DFT results

When PtS2 (Pnma) is calculated with r²SCAN, the G-modulus is 44.5 GPa, the tensile modulus is 114 GPa, the Poisson coefficient is 0.28, the D_calc is 7.69 g/cm^3, the K is 83.7 GPa and the elastic anisotropy index Aᵁ is 0.67. In experiments on PtS2 (P-3m1), the density is 7.66 g/cm³ (298 K).
When rubidium silver telluride (Rb3AgTe2) (No. 167) is calculated with r²SCAN+rVV10, the energy above the hull (EAH) is 40 meV per atom, the cohesive energy of the solid is 2.71 eV atom⁻¹, the D_calc is 3.74 g/cm^3 and the formation energy per atom including spin-orbit coupling is -0.928 eV atom⁻¹.